When RuB in P-6m2 is calculated with DFT-PBEsol, the volume per atom is 10 Å^3/atom.
When cubic potassium tantalate (KTaO3) in Pm-3m is calculated with DFT-PBEsol, the CBM effective mass is 0.39 m_0. In the lab, it shows an electron mass of 0.5 m_e (density-of-states, degenerate n-type, Schottky barrier tunnelling).
When epsilon carbide (Fe3C) is calculated with DFT-PBEsol (remark: doubtful), the optical reflectance for 589 nm light is 56.99 %, the index of refraction at 589 nm is 2.889, the Im(ñ) at 589 nm is 3.427 and the Im(ñ) at 193 nm is 2.355.
We ran HSE12s on tetragonal Ta2MoFe in P4/mmm and found that its magnetic moment is 0.4 μB per atom.
We ran MS-B86bl on tetragonal YCu2Ni2In in P-4m2 (2/2 superlattice) and found that its theoretical band gap E_g is 0.0 eV.
When ZrNi2Ge2 in I4/mmm is calculated with SevenNet-l3i5 (machine-learned potential), the C44 is 37.53 GPa, the Γ-point frequency of the computational cell's topmost phonon branch is 280.6 cm⁻¹, the VRH Poisson's ratio is 0.398, the polycrystalline P-wave velocity is 5.032 km s⁻¹, the transverse wave speed c_T in a polycrystalline solid is 2.071 km s⁻¹ and the Debye temperature Θ_D from the average sound velocity is 282.2 K.
We ran EAM (force field) on hexagonal Mg4NiPdAl2 in P-6m2 (1/1 superlattice) and found that its Debye temperature Θ_D from the average sound velocity is 276.2 K.
We ran MACE-MPA-0 (machine-learned potential) on hexagonal Mn6CoNi in P-6m2 (1/1 superlattice) and found that its C44 is 62.97 GPa, its VRH Poisson's ratio is 0.308, its polycrystalline P-wave velocity is 5.828 km s⁻¹, its transverse wave speed c_T in a polycrystalline solid is 3.069 km s⁻¹ and its Debye temperature Θ_D from the average sound velocity is 460.8 K.
We ran hybrid DFT (HSE06) on rhombohedral Ca2La2Zn2Al in R3m (4/4 superlattice) and found that its electronic density of states near the Fermi level (within about 0.4 eV) is 0.713 states/eV per atom.
We ran DFT (r2SCAN) on hexagonal ordered Ti2Al0.5Ga0.5O in P-6m2 (1/1 superlattice) and found that its electronic density of states near the Fermi level (within about 0.4 eV) is 0.592 states/eV per atom.
We ran SevenNet-0 (machine-learned potential) on orthorhombic Ca2PN3 in Cmc21 and found that its modulus of rigidity (Hill average) is 50.61 GPa, its E_VRH is 132.8 GPa, its Γ-point frequency of the computational cell's topmost phonon branch is 928.6 cm⁻¹, its VRH Poisson's ratio is 0.312, its polycrystalline P-wave velocity is 7.825 km s⁻¹ and its transverse wave speed c_T in a polycrystalline solid is 4.088 km s⁻¹.
When hexagonal Ni3Pd3Cd2 in P-6m2 (1/1 superlattice) is calculated with rev-vdW-DF2, the electronic density of states near the Fermi level (within about 0.4 eV) is 1.128 states/eV per atom, the spin polarisation in the vicinity of the Fermi level is -40.88 % and the max. atomic spin moment m_s is 0.518 Bohr magnetons.
When orthorhombic ordered Mg0.75Zn0.25Se0.5S0.5 in Cmm2 (1/1 superlattice) is calculated with PET-MAD-S 1.6 (machine-learned potential), the formation enthalpy is -1.4 eV atom⁻¹.
When tetragonal CoAu2Ni2 in I4mm is calculated with DFT (r2SCAN), the formation enthalpy is 0.1 eV atom⁻¹.
When Zr2Rh in I4/mmm is calculated with DFT (r2SCAN), the a-axis lattice constant is 3.304 Å, the cell parameter along the c axis is 10.59 Å, the volumetric mass density is 8.199 g cm⁻³, the average distance from each atom to its closest neighbor is 2.851 Å and the average distance between Rh and its 8 nearest neighbours is 2.851 Å.
When a nanosheet of ordered In0.5Ga0.5Se (two monolayers in the same orientation, selenium above gallium) is calculated with HSE06+D3(BJ), the theoretical smallest valence-to-conduction band gap at the same k-point is 1.921 eV.